Computed values

r2SCAN+rVV10 predicts that the band of the O-H stretch of weakly hydrogen-bonded OH bonded to Si (the lower in wavenumber of 2 such; one mode per cell) at the reacting site before the step O-H* + Hf(OEt)4 → O-Hf(OEt)3* + EtOH on α-cristobalite SiO2(101) with 4.9 single silanols per nm² (1.6 nm² cell) (remark: not checked against measurements) has a per-cell infrared absorption intensity for light polarized normal to the surface of 18 km/mol.